- SrBAsO5 (space group P31, no. 144): HSE06 calculated least direct gap 5.83 eV, calculated band gap with spin-orbit coupling 5.81 eV, density 4.19 g/cm³, energy above competing phases -22 meV/atom
- Al2GeTe (space group I-42d, no. 122), carriers: holes, per-atom: 0.1: PBEsol superconducting temperature with 0.1 holes per atom 2.6 K, superconducting temperature by anisotropic theory with 0.1 holes per atom 2.6 K, electron-phonon coupling λ with 0.1 holes per atom 0.62, logarithmic mean energy of the phonons that couple with 0.1 holes per atom 11.1 meV
- YTh3 (space group Pm-3m, no. 221): r²SCAN+rVV10 density 10.28 g/cm³, energy above competing phases 67 meV/atom, cohesive energy 5.78 eV/atom, states at Fermi level 1.25 per eV per atom
- K6ZnSe4 (space group P63mc, no. 186): r²SCAN with the gap of HSE06, with independent particles film's extinction coefficient k at 193 nm 1.39, film's refractive index n at 193 nm 2.01
- 10H-SiC (space group P3m1, no. 156): HSE06 net magnetic moment 0.00 μB/atom
- Ag3GeTe4 (space group I-42m, no. 121), (102) face: r²SCAN+rVV10 surface energy 0.33 J/m2
- RbMg4P3 (space group R-3m): r²SCAN+rVV10 volume 23.8 Å³/atom
- Y5AlS4 (space group I4/m, no. 87), (310) face: r2SCAN surface energy 0.70 J/m2